Calculated properties

## CrCoCuIn [P4/mmm], 2 + 2 superlattice
GGA-PBEsol results
formation energy: 0.2 eV atom⁻¹

## D022 niobium trialuminide [I4/mmm]
HSE results
V/N: 16 A^3/atom

## Ga2GeTe [R-3m]
PET-OMat-S (machine-learned potential) results
bulk modulus K: 55 GPa

## molybdenum (Mo)
r²SCAN results
bulk modulus K: 272 GPa
experiment: bulk modulus 261 GPa (fiber)